First-principles data

At the r2SCAN+rVV10 level, Ti₂N(110) on top of Ti₅Si₄(100) shows an interfacial work of separation of 3.80 J/m2, a minimum interfacial distance of 2.45 Å and a ΔΦ (Ti₂N relative to Ti₅Si₄) of -0.38 eV.
At the r2SCAN+rVV10 level, Co₂Si(001) on top of Te(101̄0) (remark: this method failed a lab check: work of separation) shows an interfacial work of separation of 2.17 J/m2.
At the r2SCAN+rVV10 level, Pbcn Rh2O3(100) on P63mc ZnO(11-20) shows an interfacial work of separation of 2.54 J/m2, a minimum interfacial distance of 2.00 Å and an interface dipole barrier of 0.00 eV.
At the r2SCAN+rVV10 level, BaNb₄O₆(001) on top of Bi₂Se₃(0001) (remark: this method failed a lab check: work of separation) shows an interfacial work of separation of 0.74 J/m2.
At the r2SCAN+rVV10 level, hexagonal BN(0001) on top of ThNiSn(110) shows an interfacial work of separation of 0.43 J/m2, a minimum interfacial distance of 3.24 Å and an interface dipole barrier of -0.81 eV.
At the r2SCAN+rVV10 level, the Zn(0001)/orthorhombic perovskite-structured CaSnO₃(001) interface (remark: this method failed its lab check) shows an interfacial work of separation of 0.96 J/m2, a work of adhesion Wad (at most 2γ_metal) of 0.96 J/m2 and a Young contact angle θY of 48 deg.
At the r2SCAN+rVV10 level, Mo(110) on top of Dy(0001) shows an interfacial work of separation of 3.55 J/m2, a minimum interfacial distance of 2.80 Å and a ΔΦ (Mo relative to Dy) of 1.31 eV.
According to r2SCAN+rVV10, Al₄C₃(0001) on top of PdF₄(110) has an interfacial work of separation of 3.29 J/m2, a minimum interfacial distance of 1.67 Å and an interface dipole barrier of -4.38 eV.
At the r2SCAN+rVV10 level, P-1 In4Sn3O12(100) on R-3c CaCO3(21-34) shows an interfacial work of separation of 1.35 J/m2, a minimum interfacial distance of 2.21 Å and an interface dipole barrier of 0.57 eV.
At the r2SCAN+rVV10 level, BaNiO₃(101̄0) on top of Al₄C₃(0001) shows an interfacial work of separation of 0.71 J/m2, a minimum interfacial distance of 1.90 Å and an interface dipole barrier of -1.11 eV.
At the r2SCAN+rVV10 level, tetragonal ZrO₂(100) on top of ScAl₃N₄(010) [wurtzite (11-20)] shows an interfacial work of separation of 2.10 J/m2, a minimum interfacial distance of 1.76 Å and an interface dipole barrier of -0.81 eV.
At the r2SCAN+rVV10 level, the Pd(001)/anti-anatase-structured Mo₂N(100) interface (remark: this method failed its lab check) shows an interfacial work of separation of 3.73 J/m2, a work of adhesion Wad (at most 2γ_metal) of 3.73 J/m2 and a Young contact angle θY of 39 deg.
At the r2SCAN+rVV10 level, ZnSe(100) on top of KMgF₃(100) shows an interfacial work of separation of 0.63 J/m2, a minimum interfacial distance of 2.07 Å and an interface dipole barrier of 0.39 eV.
At the r2SCAN+rVV10 level, SrAg₅(112̄1) on top of Ba₃SiO₅(110) (remark: this method failed a lab check: work of separation) shows an interfacial work of separation of 1.12 J/m2.
According to r2SCAN+rVV10, BaMgF₄(010) on top of BaHfN₂(001) has an interfacial work of separation of 0.76 J/m2, a minimum interfacial distance of 2.55 Å and an interface dipole barrier of 1.31 eV.
According to r2SCAN+rVV10, Pm-3m TmAu(111) on R-3m Ba3As2O8(0001) (remark: this method failed a lab check: work of separation) has an interfacial work of separation of 0.87 J/m2.
According to r2SCAN+rVV10, Nb₃B₄(001) on top of CaAg(010) has an interfacial work of separation of 2.04 J/m2, a minimum interfacial distance of 2.84 Å and a ΔΦ (Nb₃B₄ relative to CaAg) of 1.36 eV.
At the r2SCAN+rVV10 level, Fddd TiSi2(010) on I4/mcm Ta5Si3(110) shows an interfacial work of separation of 3.85 J/m2, a minimum interfacial distance of 2.32 Å and a ΔΦ (TiSi₂ relative to Ta₅Si₃) of 0.50 eV.
At the r2SCAN+rVV10 level, the Bi(0001)/HfO₂(100) (polar orthorhombic hafnia type) interface (remark: this method failed a lab check: a work of adhesion's change between two substrates) shows an interfacial work of separation of 0.41 J/m2, a work of adhesion Wad (at most 2γ_metal) of 0.41 J/m2 and a Young contact angle θY of 72 deg.
According to r2SCAN+rVV10, Sn(100) on MgO(110) (rock salt structure) (remark: this method failed a lab check: a work of adhesion's change between two substrates) has an interfacial work of separation of 0.97 J/m2, a work of adhesion Wad (at most 2γ_metal) of 0.97 J/m2 and a Young contact angle θY of 51 deg. In experiments on Sn on MgO, the work of adhesion is 0.084 J/m² (single crystal, (111) face, 873 K, liquid metal, from contact angle).
According to r2SCAN+rVV10, InSe(0001) (P6₃/mmc) on top of La₄Ti₃O₁₂(011̄2) has an interfacial work of separation of 0.34 J/m2, a minimum interfacial distance of 3.14 Å and an interface dipole barrier of 0.36 eV.
According to r2SCAN+rVV10, P63/mmc InGaO3(0001) on Pnma LaInO3(110) has an interfacial work of separation of 2.31 J/m2, a minimum interfacial distance of 1.80 Å and an interface dipole barrier of -0.33 eV.
According to r2SCAN+rVV10, Zr₅Te₆(101̄1) on top of Pd(100) has an interfacial work of separation of 2.54 J/m2, a minimum interfacial distance of 2.46 Å and a ΔΦ (Zr₅Te₆ relative to Pd) of -1.11 eV.
At the r2SCAN+rVV10 level, Cd(0001) on V-ended VB2(0001) (aluminium diboride structure) shows an interfacial work of separation of 3.07 J/m2, a work of adhesion Wad (at most 2γ_metal) of 0.92 J/m2, a Young contact angle θY of 0 deg and an interface distance d_int of 2.31 Å.
According to r2SCAN+rVV10, ZrRu(111) on top of TiAl(110) has an interfacial work of separation of 3.97 J/m2, a minimum interfacial distance of 2.28 Å and a ΔΦ (ZrRu relative to TiAl) of -0.04 eV.
At the r2SCAN+rVV10 level, CaO₂(001) on top of WO₃(001) shows an interfacial work of separation of 0.35 J/m2, a minimum interfacial distance of 2.51 Å and an interface dipole barrier of -1.07 eV.
At the r2SCAN+rVV10 level, R-3m LiPb(10-11) on C2/m Lu2Si2O7(110) (remark: this method failed a lab check: work of separation) shows an interfacial work of separation of 0.88 J/m2.
According to r2SCAN+rVV10, VN(100) on top of Al₅C₃N(0001) (remark: this method failed a lab check: work of separation) has an interfacial work of separation of 1.40 J/m2.
At the r2SCAN+rVV10 level, ZrRu(111) on top of Te₂O₅(100) (remark: this method failed a lab check: work of separation) shows an interfacial work of separation of 6.48 J/m2.
According to r2SCAN+rVV10, InGaO₃(0001) on top of Ta₂O₅(100) has an interfacial work of separation of 1.22 J/m2, a minimum interfacial distance of 1.86 Å and an interface dipole barrier of 0.68 eV.
According to r2SCAN+rVV10, Pd₄Se(110) on top of RbLaS₂(0001) (remark: this method failed a lab check: work of separation) has an interfacial work of separation of 0.99 J/m2.
According to r2SCAN+rVV10, P-4m2 HgCdTe2(100) [zincblende (110)] on P-3m1 SrMg2N2(0001) has an interfacial work of separation of 0.60 J/m2, a minimum interfacial distance of 2.15 Å and an interface dipole barrier of 1.14 eV.